Computed values

perovskite SrHfS3 [Pnma] | r2SCAN+rVV10 | ρ: 5.23 g/cc | energy relative to competing phases: 12 meV/atom | cohesive energy per atom: 5.68 eV per atom
Na4O3Sn [Cc, monoclinic] | r2SCAN | ρ: 3.25 g/cc | energy relative to competing phases: -35 meV/atom | cohesive energy per atom: 3.55 eV per atom
rhombohedral zinc indium sulfide | r2SCAN+rVV10 | ρ: 4.42 g/cc | energy relative to competing phases: 79 meV/atom | cohesive energy per atom: 3.51 eV per atom; vs expt.: density = 4.38 g/cm³ ((III)a layered polytype)
BFeLa [I4/mmm, tetragonal] | revTPSS | ρ: 6.38 g/cc | total density of states (TDOS) at E_F: 0.82 per eV per atom